Computed values

r2SCAN+rVV10 predicts that an m-Hf$_{0.5}$Zr$_{0.5}$O$_{2}$ (111) slab in vacuum (P21/c, 5 cation layers) (Hf and Zr in alternate planes, with 1 × (3 O replaced by 2 N) on each face per 49 Å² cell) (remark: not checked against measurements) has an average metal–oxygen bond distance for O bonded to 4 cations on the side with the lower vacuum level of 2.22 angstrom and an average QTAIM atomic charge of O coordinated to 4 cations at the surface with the lower vacuum level of -1.37 e.